Task: estimate the DFT (PBEsol) result for Fe3PtNi8 in Pmmm.
Answer: unit-cell edge length a 3.541 Å, b-axis lattice constant 3.542 Å, unit-cell parameter c 10.58 Å, ρ 10.41 g/cm³, average distance from each atom to its closest neighbor 2.470 Å and min. Ni–1NN distance 2.459 Å

Q: What does PET-OMAD-S (machine-learned potential) give for SrAu2 in P6/mmm (-1% biaxial strain in the (0001) plane)?
A: The E(ε) − E(0) is 2.407 meV atom⁻¹ and the average of the two in-plane principal stresses (tension taken as positive) is -1.608 GPa.